Calculated properties

Q: What does HSE06 ΔSCF on r²SCAN+rVV10 geometries give for a surface Hf atom (bonded to 6 O, and to Cl of the adsorbate; 1.5 Å below the adsorbate-free surface's top heavy atom) beside intact adsorbed SiCl2 on hydroxylated (-111) face of monoclinic-phase HfO2 bearing 2.3 terminal and 2.3 bridging OH groups per square nanometer (at a coverage of 0.76/nm²) (remark: its lab check passed, but had no case like this; at best metastable, as a reacted form is lower; less sure, as electrons probably drifted into a level that the hole pulls down; less sure for a transition metal in a compound)?
A: The Hf 4f7/2 relative binding energy (substrate line set to zero) is 0.26 eV.